Calculated properties

Q: What does r²SCAN give for Sc3PdIn3Ge2 (space group P-62m)?
A: The interband contribution to ε2 at 3 eV is 18 and the interband contribution to ε2 at 5 eV is 8.4.

Task: estimate the r²SCAN result for tetragonal Sn6Ru4Sr (space group I-42m).
Answer: interband contribution to ε2 at 0.5 eV 46, interband contribution to ε2 at 0.75 eV 14, interband contribution to ε2 at 1 eV 11, interband contribution to ε2 at 1.25 eV 15, interband contribution to ε2 at 1.5 eV 20 and interband contribution to ε2 at 2 eV 14

Q: What does r²SCAN give for tetragonal GaRuY2C (space group P4/mmm)?
A: The interband contribution to ε2 at 3 eV is 12 and the interband contribution to ε2 at 5 eV is 6.2.

Q: What does r²SCAN give for monoclinic RhCa3C4 (space group C2/m)?
A: The interband contribution to ε2 at 3 eV is 11 and the interband contribution to ε2 at 5 eV is 2.9.

Task: estimate the r²SCAN result for HfCu2Zn3 (space group P6/mmm).
Answer: interband contribution to ε2 at 3 eV 11 and interband contribution to ε2 at 5 eV 11

Task: estimate the r²SCAN result for tetragonal Pd3RhLa2P4 (space group P-4m2).
Answer: interband contribution to ε2 at 3 eV 12 and interband contribution to ε2 at 5 eV 7.7

Task: estimate the r²SCAN result for monoclinic Sr3Ge2Si2 (space group C2/m).
Answer: interband contribution to ε2 at 3 eV 14 and interband contribution to ε2 at 5 eV 6.6

Q: What does r²SCAN give for Sc5HfGa6 (space group Immm)?
A: The interband contribution to ε2 at 3 eV is 16 and the interband contribution to ε2 at 5 eV is 7.3.